VCoTe4 (space group Pmn2_1) | r2SCAN+rVV10 | μ_0M: 0.077 T | degree of spin polarisation at the Fermi energy: 14 %
AlPt5Mg4 (space group P4/mmm) | DFT-r2SCAN | volume per atom: 15.3 Å^3/atom
Zn5Te4S (space group Imm2) | r2SCAN+rVV10 | shear modulus G: 26.8 GPa | Young's modulus E: 69.4 GPa | Poisson's ratio ν: 0.29 | density ρ: 5.52 g/cm³ | bulk modulus B: 56.1 GPa | Ranganathan–Ostoja-Starzewski anisotropy index: 0.76
CrZnNaCl6 (space group P-31c) | r2SCAN+U | paramagnetic Curie–Weiss temperature: -1.5 K
Y6P5Te (space group C2/m) | DFT-r2SCAN | Y 4d electron count per atom (filled states): 2.0 | P 3p electron count per atom (filled states): 4.0 | occupied P 3p band centre relative to E_F: -2.88 eV | Te 5s electron count per atom (filled states): 1.6 | occupied Te 5s band centre relative to E_F: -12.41 eV | Te 5p electron count per atom (filled states): 4.5
K3RbO2 (space group P-4m2) | DFT-HSE06 | theoretical bandgap: 2.92 eV
SnZnCuO4 (space group Imma) | DFT-r2SCAN | m_e* (DOS): 0.66 m₀ | effective density of states in the conduction band at 300 K: 1.4e+19 cm⁻³ | energy separation to the next conduction band of the same spin: 0.10 eV | hole eff. mass: 4.4 m₀ | m*_DOS,h: 5.7 m₀ | effective density of states in the valence band at 300 K: 3.4e+20 cm⁻³
InZn2AuSr (space group I4mm) | DFT-r2SCAN | ratio of absorption cross-section to particle volume for a small sphere suspended in water at wavelengths of 400 to 700 nm: 21 μm²/μm³ | ratio of absorption cross-section to particle volume for a small sphere suspended in water at wavelengths of 700 to 1350 nm: 4.5 μm²/μm³
Ag5AuSn (space group C2/c), 119Sn Mössbauer spectrum | DFT-r2SCAN | Sn isomer shift relative to CaSnO3 or SnO2: 2.34 mm/s | Sn quadrupole splitting: -1.46 mm/s | EFG tensor eigenvalue V_zz for Sn: 17.4 ×10²¹ V/m² | η_Q(Sn): 0.27
Nb4PdS8 (space group P6_3/mmc) | DFT-r2SCAN (remark: metallic, and in good metals electrons carry most of the heat) | K/μ: 2.07 | longitudinal speed of sound: 5.12 km s⁻¹ | sound velocity v_T (shear mode): 2.78 km s⁻¹ | average acoustic velocity: 3.10 km s⁻¹ | Debye temperature (Θ_D): 349 K | κ_L,min: 0.85 W/(m·K)
TiPb4O6 (space group Cc) | DFT-r2SCAN | first-order pressure coefficient of the electronic gap: -76.2 meV/GPa | theoretical band gap volume deformation potential: 2.38 eV | theoretical direct-gap volume deformation potential a_V: 2.24 eV | bulk modulus B: 31.2 GPa
CaRh3GeSi (space group P-6m2) | DFT-r2SCAN | ħω_p: 5.00 eV | root-mean-square Fermi velocity: 6.92 ×10⁵ m/s | resistivity–mean free path product (ρλ): 14.5 ×10⁻¹⁶ Ω m² | smallest principal plasma frequency: 2.98 eV | maximum plasma frequency: 7.56 eV | product of resistivity and electron mean free path along the most favourable axis: 6.87 ×10⁻¹⁶ Ω m²
K2Mn2C12O12·2H2O (space group P2_1/c) | r2SCAN+rVV10 | EFG tensor eigenvalue V_zz for K: 1.02 ×10²¹ V/m² | η_Q(K): 0.68 | K NQCC (absolute value): 1.49 MHz | highest nuclear quadrupole resonance frequency of potassium: 0.802 MHz | EFG tensor eigenvalue V_zz for Mn: 4.05 ×10²¹ V/m² | η_Q(Mn): 0.49
Pd3Ca4Sb8 (space group P-4m2), Mössbauer hyperfine parameters of 121Sb | r2SCAN+rVV10 | ⟨δ⟩ relative to InSb: -0.81 mm/s
Y2Ni2Cu (space group Immm) | DFT-r2SCAN | ε′(633 nm): -0.29 | optical dielectric constant (imaginary part, 633 nm): 21
W5As4 (space group I4/m) | DFT-r2SCAN | Fermi-level DOS projected onto W 5d orbitals (per eV per W atom): 0.50 | Fermi-level DOS projected onto As 4s orbitals (per eV per As atom): 0.010 | Fermi-level DOS projected onto As 4p orbitals (per eV per As atom): 0.089